Crystal; Symmetry; Functional; Result
C13H9N3O6S2; P-1; r2SCAN + SOC; "spin-splitting energy ΔE (VB) 0.00 meV; k-linear spin-splitting coefficient of the valence band 0.00 eV Å; energy separation of the spin-split conduction bands 0.00 meV; k-linear conduction-band spin-splitting coefficient 0.00 eV Å"
AsP2O7; P1; r2SCAN + SOC; "spin-splitting energy ΔE (VB) 0.00 meV; energy separation of the spin-split conduction bands 0.00 meV"
RbScSiSe4; P21/m; r2SCAN + SOC; "spin-splitting energy ΔE (VB) 0.00 meV; k-linear spin-splitting coefficient of the valence band 0.00 eV Å; energy separation of the spin-split conduction bands 0.00 meV; k-linear conduction-band spin-splitting coefficient 0.00 eV Å"
Ba3(SeO3)2Br2; C2/c; r2SCAN + SOC; "spin-splitting energy ΔE (VB) 0.00 meV; k-linear spin-splitting coefficient of the valence band 0.00 eV Å; energy separation of the spin-split conduction bands 0.00 meV; k-linear conduction-band spin-splitting coefficient 0.00 eV Å"
Rb2SrCd2O4; C2/m; r2SCAN + SOC; "spin-splitting energy ΔE (VB) 0.00 meV; k-linear spin-splitting coefficient of the valence band 0.00 eV Å; energy separation of the spin-split conduction bands 0.00 meV; k-linear conduction-band spin-splitting coefficient 0.00 eV Å"
LaAlO3; Cmcm; r2SCAN + SOC; "spin-splitting energy ΔE (VB) 0.00 meV; k-linear spin-splitting coefficient of the valence band 0.00 eV Å; energy separation of the spin-split conduction bands 0.00 meV; k-linear conduction-band spin-splitting coefficient 0.00 eV Å"
C16H20N8O8Zn; P-1; r2SCAN + SOC; "spin-splitting energy ΔE (VB) 0.00 meV; k-linear spin-splitting coefficient of the valence band 0.00 eV Å; energy separation of the spin-split conduction bands 0.00 meV; k-linear conduction-band spin-splitting coefficient 0.00 eV Å"
C16H18N4O4; P-1; r2SCAN + SOC; "spin-splitting energy ΔE (VB) 0.00 meV; k-linear spin-splitting coefficient of the valence band 0.00 eV Å; energy separation of the spin-split conduction bands 0.00 meV; k-linear conduction-band spin-splitting coefficient 0.00 eV Å"
KBiSnI6; P312; r2SCAN + SOC; "spin-splitting energy ΔE (VB) 68 meV; k-linear spin-splitting coefficient of the valence band 0.37 eV Å; energy separation of the spin-split conduction bands 35 meV; k-linear conduction-band spin-splitting coefficient 0.51 eV Å"
Ba6N3I2Cl; P-3m1; r2SCAN + SOC; "spin-splitting energy ΔE (VB) 0.00 meV; k-linear spin-splitting coefficient of the valence band 0.00 eV Å; energy separation of the spin-split conduction bands 0.00 meV; k-linear conduction-band spin-splitting coefficient 0.00 eV Å"
C12H22N2O3S; Pc; r2SCAN + SOC; "spin-splitting energy ΔE (VB) 0.00 meV; energy separation of the spin-split conduction bands 0.00 meV"
Y2SbH3; C2/m; r2SCAN + SOC; "spin-splitting energy ΔE (VB) 0.00 meV; k-linear spin-splitting coefficient of the valence band 0.00 eV Å; energy separation of the spin-split conduction bands 0.00 meV; k-linear conduction-band spin-splitting coefficient 0.00 eV Å"
LiAcI4; C2/m; r2SCAN + SOC; "spin-splitting energy ΔE (VB) 0.00 meV; k-linear spin-splitting coefficient of the valence band 0.00 eV Å; energy separation of the spin-split conduction bands 0.00 meV; k-linear conduction-band spin-splitting coefficient 0.00 eV Å"
Ti(HAsO4)2·H2O; P21/c; r2SCAN + SOC; "spin-splitting energy ΔE (VB) 0.00 meV; k-linear spin-splitting coefficient of the valence band 0.00 eV Å; energy separation of the spin-split conduction bands 0.00 meV; k-linear conduction-band spin-splitting coefficient 0.00 eV Å"
K3La3SnS8; R-3m; r2SCAN + SOC; "spin-splitting energy ΔE (VB) 0.00 meV; k-linear spin-splitting coefficient of the valence band 0.00 eV Å; energy separation of the spin-split conduction bands 0.00 meV; k-linear conduction-band spin-splitting coefficient 0.00 eV Å"
Sb2AsS2; C2/m; r2SCAN + SOC; "spin-splitting energy ΔE (VB) 0.00 meV; k-linear spin-splitting coefficient of the valence band 0.00 eV Å; energy separation of the spin-split conduction bands 0.00 meV; k-linear conduction-band spin-splitting coefficient 0.00 eV Å"